First-principles data

formula, symmetry, functional, width of the hyperbolic range of photon energy [eV], chroma C*, lightness L*, redness a*, yellowness b*, least plasma energy over polarisations [eV]
half-Heusler MgNiBi, -, r²SCAN+rVV10, 0.00, 30, 59, 7, -29, 5.74
Li2MgGa3, R-3m, DFT (r2SCAN), 0.00, 9, 81, 1, -9, 3.53